- trigonal CaSb₂O₆(112̄0) contacted by cubic Au(111): r2SCAN+rVV10 with HSE06 band edges (remark: this method failed a lab check: a barrier's change between two metals on one substrate) φ_Bn 1.94 eV, φ_Bp 2.86 eV
- monoclinic ZrO₂(110) contacted by orthorhombic NiB(010): r2SCAN+rVV10 with HSE06 band edges (remark: this method failed a lab check: a barrier's change between two metals on one substrate) φ_Bn 2.10 eV, φ_Bp 3.10 eV
- rhombohedral LaCuO₂(011̄2) contacted by hexagonal NbN(101̄0), coincidence cell 2: r2SCAN+rVV10 with HSE06 band edges (remark: this method failed a lab check: a barrier's change between two metals on one substrate) φ_Bn 2.91 eV, φ_Bp 0.908 eV
- cubic Ge(111) contacted by orthorhombic PtSi(100): r2SCAN+rVV10 with HSE06 band edges (remark: this method failed a lab check: a barrier's change between two metals on one substrate) φ_Bn 0.812 eV, φ_Bp -0.141 eV
- rhombohedral LiNbO₃(112̄0) contacted by orthorhombic RuB₂(001): r2SCAN+rVV10 with HSE06 band edges (remark: this method failed a lab check: a barrier's change between two metals on one substrate) φ_Bn 1.11 eV, φ_Bp 3.92 eV
- tetragonal BaTiO₃(100) contacted by tetragonal SrGa₄(112): r2SCAN+rVV10 with HSE06 band edges (remark: this method failed a lab check: a barrier's change between two metals on one substrate) φ_Bn 0.106 eV, φ_Bp 3.18 eV
- cubic ScNiSb(110) contacted by hexagonal V₂AlC(0001): r2SCAN+rVV10 with HSE06 band edges (remark: this method failed a lab check: a barrier's change between two metals on one substrate) φ_Bn 0.164 eV, φ_Bp 0.196 eV
- orthorhombic Cu₂MgSiS₄(110) contacted by rhombohedral PtCoO₂(011̄2): r2SCAN+rVV10 with HSE06 band edges (remark: this method failed a lab check: a barrier's change between two metals on one substrate) φ_Bn 1.75 eV, φ_Bp 1.35 eV
- cubic BaSnO₃(100) contacted by W(110) (Im3̄m): r2SCAN+rVV10 with HSE06 band edges (remark: this method failed a lab check: a barrier's change between two metals on one substrate) φ_Bn -0.516 eV, φ_Bp 3.10 eV
- single-layer ZrS₂ in contact with CoSi₂(111): r2SCAN+rVV10 with HSE06 band edges (remark: this method failed a lab check: a barrier's change between two contacts, against spectra) φ_Bn 0.420 eV, φ_Bp 1.57 eV
- TaN on top of InGaP₂(001): r2SCAN with HSE06 band edges (remark: this method failed a lab check: a barrier's change between two contacts on one III–V crystal; this method failed a lab check: a barrier's change between two nitrides or other such compounds on Si or Ge) φ_Bn 0.886 eV, φ_Bp 0.847 eV
- Fm-3m Al(100) on I4/mmm BaO2(001): r2SCAN+rVV10 with HSE06 band edges (remark: this method failed a lab check: a barrier's change between two metals on one substrate) φ_Bn 2.21 eV, φ_Bp 1.64 eV
- interface between Hf₀.₆Ti₀.₄O₂ and 4H-SiC: r2SCAN with hybrid band edges (remark: a learned potential made the glass; this method failed a lab check: barrier for electrons) conduction band offset (insulator minus the semiconductor) 0.229 eV
- cubic BaS(100) contacted by hexagonal Ti₃Al(101̄0): r2SCAN+rVV10 with HSE06 band edges (remark: this method failed a lab check: a barrier's change between two metals on one substrate) φ_Bn 0.209 eV, φ_Bp 2.86 eV
- cubic Ge(111) contacted by hexagonal Mg(0001): r2SCAN+rVV10 with HSE06 band edges (remark: this method failed a lab check: a barrier's change between two metals on one substrate) φ_Bn 0.493 eV, φ_Bp 0.178 eV
- P63/mmc Hf(0001) on P63mc CdSe(10-10): r2SCAN+rVV10 with HSE06 band edges (remark: this method failed a lab check: a barrier's change between two metals on one substrate) φ_Bn 0.364 eV, φ_Bp 1.09 eV